Simulation summary

Crystal; System; Theory; Remark; log₁₀ of the forward rate constant kf (s⁻¹) at 200 °C; log₁₀ of the forward rate constant kf (s⁻¹) at 300 °C; log₁₀ of the forward rate constant kf (s⁻¹) at 400 °C; log₁₀ of the reaction probability per gas-surface collision at 300 °C, without blocking by the layer
reaction Ru(cymene)(tmm)* → Ru(cymene)* + tmm* on Ru(0001) precovered with 3.8 NH per nm²; 1.59 nm² cell, cymene: p-cymene, tmm: trimethylenemethane; harmonic transition-state theory on r²SCAN+rVV10//rev-vdW-DF2; "the same calculation in rev-vdW-DF2 missed its lab check on clean surfaces' barriers; the path may rise further; only an estimate, as no saddle converged; may be too fast, as any rise to the separated fragments isn't counted"; -2.6; 0.1; 2.0; -6.0